DFT results

r²SCAN predicts that Li₂CuO₂ (lithium cuprate) (space group No. 71) has an electron mass (along a) of 2.4 m_e, an electron mass (along c) of 8.9 m_e and an electron mass (along b) of 35 m_e.
r²SCAN gives NdTeF (space group No. 129) an electron mass (in the ab plane) of 0.28 m_e and an electron mass (along c) of 1.1 m_e.
r2SCAN+rVV10 gives C12H12N2O2S2Zn (space group Fdd2) an electron mass (along a) of 6.3 m_e, an electron mass (along c) of 8.0 m_e and an electron mass (along b) of 8.2 m_e.
r²SCAN gives Np(PO₄)F (space group No. 14) an electron mass (along c) of 5.3 m_e and an electron mass (normal to the bc plane) of 42 m_e.
r²SCAN predicts that Mg3(SO4)2(OH)2 (space group P43212) has an electron mass (in the ab plane) of 0.50 m_e and an electron mass (along c) of 0.53 m_e.
r2SCAN+U+rVV10 predicts that Rb₄FeSbCl₁₂ (space group No. 123) has an electron mass (in the ab plane) of 1.1 m_e and an electron mass (along c) of 2.1 m_e.
r²SCAN gives LiMgInF₆ (space group No. 102) an electron mass (in the ab plane) of 0.65 m_e and an electron mass (along c) of 0.63 m_e.
r2SCAN+rVV10 gives TlAg₂RuCl₆ (space group No. 148) an electron mass (in the ab plane) of 5.5 m_e and an electron mass (along c) of 15 m_e.